HSE06 on r2SCAN geometries predicts that an O atom (neighbours Ga at 1.89 Å (which has 4 O), Zn at 1.98 Å (4 O), Zn at 2.15 Å (5 O); H at 2.23 Å; 2.23 Å from the defect) with the most spin in its sphere at interstitial H (charge 0; as H on metal; nearest metals Zn at 1.7 Å, Ga at 2.2 Å, Zn at 2.8 Å, Ga at 2.8 Å and Ga at 3.0 Å) in non-crystalline InGaZnO₄ (remark: a learned potential made the glass; this form is never the stable one in HSE06) has a s-channel spin population in the atom's projector augmented-wave sphere of 0.007 electrons and a spin-up minus spin-down p occupancy of the atom's PAW sphere of 0.239 electrons.
LAK on r2SCAN geometries predicts that an O atom (neighbours Ga at 1.81 Å (which has 4 O), Zn at 1.93 Å (3 O), Zn at 2.00 Å (5 O); 2.7 Å from the defect) at interstitial H (charge 0; as H on metal; nearest metals Zn at 1.6 Å, Zn at 1.7 Å, Zn at 2.6 Å, Zn at 2.7 Å and Ga at 3.3 Å) in non-crystalline Ga-Zn oxide of metal composition Ga:Zn = 1:5 (remark: a learned potential made the glass; the structure isn't a minimum in HSE06; this form is never the stable one in HSE06) has a s-channel spin population in the atom's projector augmented-wave sphere of 0.002 electrons and a spin-up minus spin-down p occupancy of the atom's PAW sphere of 0.083 electrons.
r2SCAN gives an O atom (neighbours Zn at 1.92 Å (which has 5 O), Zn at 1.94 Å (4 O), Zn at 1.99 Å (5 O), Zn at 2.00 Å (5 O); 2.33 Å from the defect) at interstitial H (charge 0; as H on metal; nearest metals Zn at 1.8 Å, Zn at 2.4 Å, Ga at 2.7 Å, Ga at 2.8 Å and In at 3.3 Å) in amorphous 1:3:6 indium-gallium-zinc oxide (remark: a learned potential made the glass; the structure isn't a minimum in HSE06; this form is never the stable one in HSE06) a s-channel spin population in the atom's projector augmented-wave sphere of 0.007 electrons and a spin-up minus spin-down p occupancy of the atom's PAW sphere of 0.124 electrons.
r2SCAN gives an H atom (neighbours Zn at 1.64 Å (which has 3 O), Zn at 1.69 Å (3 O); nearest O at 2.67 and 2.79 Å) at an O vacancy holding one H (charge 0; as H on metal; the missing O was bonded to 4 Zn; nearest metals Zn at 1.7 Å, Zn at 1.8 Å, Zn at 2.3 Å, Zn at 3.2 Å and Zn at 3.4 Å) in non-crystalline In-Zn oxide of metal composition In:Zn = 1:2 (remark: a learned potential made the glass; this form is never the stable one in HSE06) a s-channel spin population in the atom's projector augmented-wave sphere of 0.003 electrons.
HSE06 on r2SCAN geometries predicts that a Ga atom (neighbours O at 1.83, 1.84, 1.85 and 1.87 Å; nearest metal Ga at 3.03 Å; 4.59 Å from the defect) at an O vacancy (charge +1; the missing O was bonded to 3 Ga; nearest metals Ga at 1.9 Å, Ga at 2.2 Å, Ga at 2.3 Å, Ga at 3.3 Å and Ga at 3.4 Å) in amorphous Ga2O3 (remark: a learned potential made the glass; this form is never the stable one in HSE06) has a s-channel spin population in the atom's projector augmented-wave sphere of 0.003 electrons, a spin-up minus spin-down p occupancy of the atom's PAW sphere of 0.003 electrons and a net spin of d character in the atom's projector augmented-wave sphere of 0.001 electrons.
LAK on r2SCAN geometries gives a Zn atom (neighbours O at 1.90, 1.92, 2.07 and 2.11 Å; nearest metal In at 3.08 Å; 4.74 Å from the defect) at an O vacancy holding two H (charge +1; as two H on metals; the missing O was bonded to 1 In and 3 Zn; nearest metals Zn at 2.0 Å, Zn at 2.1 Å, In at 2.2 Å, Zn at 2.8 Å and Zn at 3.3 Å) in amorphous 3:1:1 indium-gallium-zinc oxide (remark: a learned potential made the glass; the structure isn't a minimum in HSE06; this form is never the stable one in HSE06) a s-channel spin population in the atom's projector augmented-wave sphere of -0.002 electrons, a spin-up minus spin-down p occupancy of the atom's PAW sphere of 0.002 electrons and a net spin of d character in the atom's projector augmented-wave sphere of 0.012 electrons.
LAK on r2SCAN geometries gives a Ga atom (neighbours O at 1.90, 1.91, 1.91, 1.97 and 2.01 Å; nearest metal Ga at 2.84 Å; 5.17 Å from the defect) at an O vacancy (charge +1; the missing O was bonded to 3 Ga; nearest metals Ga at 1.9 Å, Ga at 2.1 Å, Ga at 2.4 Å, Ga at 2.4 Å and Ga at 3.2 Å) in non-crystalline Ga-Zn oxide of metal composition Ga:Zn = 5:1 (remark: a learned potential made the glass; this form is never the stable one in HSE06) a s-channel spin population in the atom's projector augmented-wave sphere of 0.002 electrons, a spin-up minus spin-down p occupancy of the atom's PAW sphere of 0.002 electrons and a net spin of d character in the atom's projector augmented-wave sphere of 0.001 electrons.
HSE06 on r2SCAN geometries gives a Zn atom (neighbours O at 1.89, 1.94, 2.00 and 2.05 Å; nearest metal Zn at 2.86 Å; 2.51 Å from the defect) at interstitial H (charge 0; as H on metal; nearest metals Zn at 1.7 Å, Zn at 1.8 Å, Zn at 2.5 Å, Zn at 2.8 Å and Zn at 2.8 Å) in amorphous In-Zn oxide (In:Zn = 1:3) (remark: a learned potential made the glass; the structure isn't a minimum in HSE06; this form is never the stable one in HSE06) a s-channel spin population in the atom's projector augmented-wave sphere of -0.002 electrons, a spin-up minus spin-down p occupancy of the atom's PAW sphere of -0.002 electrons and a net spin of d character in the atom's projector augmented-wave sphere of 0.005 electrons.
r2SCAN gives a Zn atom (neighbours O at 1.86 and 1.98 Å; nearest metal Zn at 2.69 Å; 4.74 Å from the defect) with the most spin in its sphere at an O vacancy holding one H (charge 0; as H on metal; the missing O was bonded to 1 Ga and 2 Zn; nearest metals Ga at 1.8 Å, Zn at 1.9 Å, Zn at 2.1 Å, Zn at 3.0 Å and Ga at 3.4 Å) in non-crystalline Ga-Zn oxide of metal composition Ga:Zn = 1:2 (remark: a learned potential made the glass; this form is never the stable one in HSE06) a s-channel spin population in the atom's projector augmented-wave sphere of 0.119 electrons, a spin-up minus spin-down p occupancy of the atom's PAW sphere of 0.078 electrons and a net spin of d character in the atom's projector augmented-wave sphere of 0.001 electrons.
HSE06 on r2SCAN geometries predicts that an O atom (neighbours Ga at 1.84 Å (which has 4 O), Zn at 1.90 Å (3 O), Zn at 1.93 Å (4 O); 2.9 Å from the defect) at an O vacancy (charge +1; the missing O was bonded to 1 Ga and 2 Zn; nearest metals Ga at 1.6 Å, Zn at 1.9 Å, Zn at 1.9 Å, Zn at 3.4 Å and Zn at 3.5 Å) in amorphous Ga-Zn oxide (Ga:Zn = 1:1) (remark: a learned potential made the glass; this form is never the stable one in HSE06) has a s-channel spin population in the atom's projector augmented-wave sphere of 0.006 electrons and a spin-up minus spin-down p occupancy of the atom's PAW sphere of 0.028 electrons.
HSE06 on r2SCAN geometries predicts that a Zn atom (neighbours O at 1.85, 1.93 and 1.99 Å; nearest metal Zn at 2.96 Å; 1.96 Å from the defect) at an O vacancy (charge +1; the missing O was bonded to 1 Ga and 2 Zn; nearest metals Ga at 1.7 Å, Zn at 2.0 Å, Zn at 2.1 Å, Zn at 3.0 Å and Ga at 3.5 Å) in amorphous 2:1:3 indium-gallium-zinc oxide (remark: a learned potential made the glass; this form is never the stable one in HSE06) has a s-channel spin population in the atom's projector augmented-wave sphere of 0.010 electrons, a spin-up minus spin-down p occupancy of the atom's PAW sphere of 0.016 electrons and a net spin of d character in the atom's projector augmented-wave sphere of 0.006 electrons.
HSE06 on r2SCAN geometries predicts that a Zn atom (neighbours O at 1.91, 1.97, 2.05 and 2.12 Å; nearest metal In at 3.04 Å; 2.04 Å from the defect) at an O vacancy (charge +1; the missing O was bonded to 2 Ga and 1 Zn; nearest metals Ga at 1.7 Å, Zn at 2.0 Å, Ga at 2.6 Å, Zn at 3.4 Å and Ga at 3.5 Å) in amorphous In-Ga-Zn oxide (In:Ga:Zn = 1:2:1) (remark: a learned potential made the glass; this form is never the stable one in HSE06) has a s-channel spin population in the atom's projector augmented-wave sphere of 0.003 electrons, a spin-up minus spin-down p occupancy of the atom's PAW sphere of 0.007 electrons and a net spin of d character in the atom's projector augmented-wave sphere of 0.010 electrons.
r2SCAN gives an O atom (neighbours Ga at 1.81 Å (which has 3 O), In at 2.11 Å (6 O), In at 2.15 Å (6 O); 3.21 Å from the defect) at an O vacancy (charge +1; the missing O was bonded to 2 In and 1 Ga; nearest metals Ga at 2.0 Å, In at 2.3 Å, In at 2.7 Å, Zn at 3.6 Å and Ga at 3.8 Å) in amorphous 10:1:1 indium-gallium-zinc oxide (remark: a learned potential made the glass; this form is never the stable one in HSE06) a s-channel spin population in the atom's projector augmented-wave sphere of 0.006 electrons and a spin-up minus spin-down p occupancy of the atom's PAW sphere of 0.062 electrons.
LAK on r2SCAN geometries predicts that a Zn atom (neighbours O at 1.92, 1.96 and 1.98 Å; H at 1.70 Å; nearest metal Ga at 2.88 Å; 1.7 Å from the defect) at an O vacancy holding one H (charge 0; as H on metal; the missing O was bonded to 1 In, 1 Ga and 1 Zn; nearest metals Ga at 1.7 Å, In at 1.8 Å, Zn at 2.1 Å, Ga at 3.5 Å and Zn at 3.6 Å) in amorphous 1:4:1 indium-gallium-zinc oxide (remark: a learned potential made the glass; it may ionize in a larger cell; this form is never the stable one in HSE06) has a s-channel spin population in the atom's projector augmented-wave sphere of 0.023 electrons, a spin-up minus spin-down p occupancy of the atom's PAW sphere of 0.029 electrons and a net spin of d character in the atom's projector augmented-wave sphere of 0.009 electrons.
LAK on r2SCAN geometries predicts that a Ga atom (neighbours O at 1.84, 1.85, 1.87 and 1.88 Å; nearest metal In at 3.00 Å; 2.71 Å from the defect) at interstitial H (charge 0; as H on metal; nearest metals In at 2.2 Å, Ga at 2.7 Å, Ga at 2.9 Å, Zn at 3.0 Å and Zn at 3.0 Å) in amorphous In-Ga-Zn oxide (In:Ga:Zn = 1:3:2) (remark: a learned potential made the glass; this form is never the stable one in HSE06) has a s-channel spin population in the atom's projector augmented-wave sphere of -0.001 electrons, a spin-up minus spin-down p occupancy of the atom's PAW sphere of -0.003 electrons and a net spin of d character in the atom's projector augmented-wave sphere of -0.001 electrons.
r2SCAN predicts that a Ga atom (neighbours O at 1.83, 1.91 and 1.91 Å; nearest metal Ga at 3.04 Å; 1.8 Å from the defect) with the most spin in its sphere at an O vacancy (charge +1; the missing O was bonded to 3 Ga; nearest metals Ga at 1.8 Å, Ga at 1.8 Å, Ga at 2.1 Å, Ga at 3.6 Å and Ga at 3.7 Å) in non-crystalline In-Ga oxide of metal composition In:Ga = 1:5 (remark: a learned potential made the glass; this form is never the stable one in HSE06) has a s-channel spin population in the atom's projector augmented-wave sphere of 0.125 electrons, a spin-up minus spin-down p occupancy of the atom's PAW sphere of 0.101 electrons and a net spin of d character in the atom's projector augmented-wave sphere of 0.009 electrons.
LAK on r2SCAN geometries predicts that an In atom (neighbours O at 2.08, 2.09, 2.10 and 2.18 Å; nearest metal Ga at 2.96 Å; 1.67 Å from the defect) with the most spin in its sphere at an O vacancy holding one H (charge 0; as H on metal; the missing O was bonded to 2 In and 2 Ga; nearest metals In at 1.7 Å, Zn at 1.8 Å, Ga at 2.2 Å, Ga at 3.2 Å and Ga at 3.6 Å) in amorphous In-Ga-Zn oxide (In:Ga:Zn = 2:3:1) (remark: a learned potential made the glass; it may ionize in a larger cell; this form is never the stable one in HSE06) has a s-channel spin population in the atom's projector augmented-wave sphere of 0.056 electrons, a spin-up minus spin-down p occupancy of the atom's PAW sphere of 0.065 electrons and a net spin of d character in the atom's projector augmented-wave sphere of 0.017 electrons.
LAK on r2SCAN geometries predicts that an O atom (neighbours Ga at 1.87 Å (which has 3 O), Zn at 1.90 Å (3 O), In at 2.11 Å (5 O); 2.89 Å from the defect) at an O vacancy (charge +1; the missing O was bonded to 2 In, 1 Ga and 1 Zn; nearest metals Ga at 1.9 Å, In at 2.1 Å, Zn at 2.5 Å, In at 2.7 Å and Ga at 3.0 Å) in amorphous In-Ga-Zn oxide (In:Ga:Zn = 1:1:2) (remark: a learned potential made the glass; this form is never the stable one in HSE06) has a s-channel spin population in the atom's projector augmented-wave sphere of 0.006 electrons and a spin-up minus spin-down p occupancy of the atom's PAW sphere of 0.041 electrons.
r2SCAN gives an In atom (neighbours O at 2.07, 2.15, 2.19, 2.19, 2.20 and 2.48 Å; nearest metal Zn at 2.91 Å; 5.59 Å from the defect) at an O vacancy holding one H (charge 0; as H on metal; the missing O was bonded to 2 In and 2 Zn; nearest metals In at 2.0 Å, Zn at 2.0 Å, In at 2.2 Å, Zn at 2.7 Å and Ga at 3.6 Å) in amorphous 5:1:6 indium-gallium-zinc oxide (remark: a learned potential made the glass; this form is never the stable one in HSE06) a s-channel spin population in the atom's projector augmented-wave sphere of 0.002 electrons, a spin-up minus spin-down p occupancy of the atom's PAW sphere of 0.002 electrons and a net spin of d character in the atom's projector augmented-wave sphere of 0.002 electrons.
LAK on r2SCAN geometries predicts that an O atom (neighbours Zn at 1.94 Å (which has 4 O), Zn at 1.95 Å (4 O), Zn at 2.01 Å (4 O), Zn at 2.03 Å (4 O); 2.41 Å from the defect) at interstitial H (charge 0; as H on metal; nearest metals Zn at 1.7 Å, Zn at 1.7 Å, Zn at 2.5 Å, Zn at 2.9 Å and Zn at 3.0 Å) in amorphous In-Zn oxide (In:Zn = 1:5) (remark: a learned potential made the glass; the structure isn't a minimum in HSE06; this form is never the stable one in HSE06) has a s-channel spin population in the atom's projector augmented-wave sphere of 0.004 electrons and a spin-up minus spin-down p occupancy of the atom's PAW sphere of 0.098 electrons.
HSE06 on r2SCAN geometries gives an In atom (neighbours O at 2.13, 2.17, 2.18, 2.26, 2.26 and 2.38 Å; nearest metal Ga at 3.31 Å; 4.84 Å from the defect) at an O vacancy holding one H (charge 0; as H on metal; the missing O was bonded to 1 In and 2 Ga; nearest metals Ga at 1.6 Å, Ga at 1.7 Å, In at 2.9 Å, Ga at 3.1 Å and Ga at 3.2 Å) in non-crystalline In-Ga oxide of metal composition In:Ga = 1:2 (remark: a learned potential made the glass; this form is never the stable one in HSE06) a s-channel spin population in the atom's projector augmented-wave sphere of 0.003 electrons, a spin-up minus spin-down p occupancy of the atom's PAW sphere of 0.002 electrons and a net spin of d character in the atom's projector augmented-wave sphere of 0.001 electrons.
LAK on r2SCAN geometries gives an O atom (neighbours Ga at 1.86 Å (which has 3 O), Zn at 2.12 Å (5 O), In at 2.20 Å (5 O), In at 2.20 Å (6 O); 2.69 Å from the defect) at an O vacancy (charge +1; the missing O was bonded to 2 Ga and 1 Zn; nearest metals Ga at 1.6 Å, Ga at 1.9 Å, Zn at 2.1 Å, Zn at 3.0 Å and In at 3.2 Å) in amorphous In-Ga-Zn oxide (In:Ga:Zn = 2:1:2) (remark: a learned potential made the glass; this form is never the stable one in HSE06) a s-channel spin population in the atom's projector augmented-wave sphere of 0.005 electrons and a spin-up minus spin-down p occupancy of the atom's PAW sphere of 0.045 electrons.
r2SCAN predicts that an In atom (neighbours O at 2.08, 2.09, 2.21, 2.22, 2.23 and 2.34 Å; nearest metal In at 3.14 Å; 4.95 Å from the defect) at an O vacancy (charge +1; the missing O was bonded to 3 Ga; nearest metals Ga at 1.9 Å, Ga at 2.1 Å, Ga at 2.3 Å, Ga at 3.3 Å and In at 3.4 Å) in non-crystalline In-Ga oxide of metal composition In:Ga = 1:1 (remark: a learned potential made the glass; the structure isn't a minimum in HSE06; it may ionize in a larger cell; this form is never the stable one in HSE06) has a s-channel spin population in the atom's projector augmented-wave sphere of 0.004 electrons, a spin-up minus spin-down p occupancy of the atom's PAW sphere of 0.003 electrons and a net spin of d character in the atom's projector augmented-wave sphere of 0.001 electrons.
HSE06 on r2SCAN geometries gives an In atom (neighbours O at 2.09, 2.10, 2.12, 2.17 and 2.33 Å; nearest metal Ga at 3.14 Å; 2.46 Å from the defect) at an O vacancy (charge +1; the missing O was bonded to 3 In and 2 Zn; nearest metals In at 2.4 Å, Zn at 2.4 Å, In at 2.5 Å, Zn at 2.5 Å and In at 2.6 Å) in amorphous 4:1:1 indium-gallium-zinc oxide (remark: a learned potential made the glass; it may ionize in a larger cell; this form is never the stable one in HSE06) a s-channel spin population in the atom's projector augmented-wave sphere of 0.007 electrons, a spin-up minus spin-down p occupancy of the atom's PAW sphere of 0.002 electrons and a net spin of d character in the atom's projector augmented-wave sphere of 0.001 electrons.